- GdVO$_4$ (space group No. 88): r2SCAN distance between the nearest vanadium and oxygen atoms 1.72 Å, distance between the nearest gadolinium and oxygen atoms 2.39 Å
- Fe$_3$GaAs (space group No. 187): r2SCAN distance between the nearest iron and gallium atoms 2.34 Å, distance between nearest iron atoms 2.44 Å, distance between the nearest iron and arsenic atoms 2.45 Å
- Pb$_2$MgReO$_6$ (space group No. 225): r2SCAN distance between the nearest rhenium and oxygen atoms 1.91 Å, distance between the nearest magnesium and oxygen atoms 2.06 Å, distance between the nearest lead and oxygen atoms 2.81 Å
- Zr$_2$WPt (space group No. 123): r2SCAN distance between the nearest zirconium and tungsten atoms 2.87 Å, distance between the nearest zirconium and platinum atoms 2.91 Å